With RPBE, we obtain for monoclinic LiBePdBr5 in Pm, monoclinic (compare: mixture) a V_RPBE of 39.65 A^3/atom and a ΔE_f (RPBE) of -0.887 eV/atom.
With RPBE, we obtain for Na3PO4 in Pmn21 (compare: structure) a V_RPBE of 14.84 A^3/atom and a ΔE_f (RPBE) of -2.055 eV/atom. Experimentally, Na3PO4 (P-421c) has a formation enthalpy of -460 kcal/mol (298 K).